DFT results

Formula, Symmetry, Case, Theory, Result
hexagonal B1 O9 W1 Y3, "P6_3, no. 173", at 300 K, r2SCAN, wavenumber below which vibrational modes carry 50% of the heat current 54 cm⁻¹; wavenumber below which vibrational modes carry 90% of the heat current 203 cm⁻¹
orthorhombic F4 In1 Li1, "Pbcn, no. 60", -, r2SCAN, Li a-axis RMS displacement at 298 K 0.123 angstrom; root mean square displacement (RMSD) of Li along the crystallographic b axis at 298 K 0.116 angstrom; r.m.s. amplitude of thermal vibration of Li along the c-axis at T = 298 K 0.112 angstrom; In a-axis RMS displacement at 298 K 0.074 angstrom; root mean square displacement (RMSD) of In along the crystallographic b axis at 298 K 0.083 angstrom; r.m.s. amplitude of thermal vibration of In along the c-axis at T = 298 K 0.078 angstrom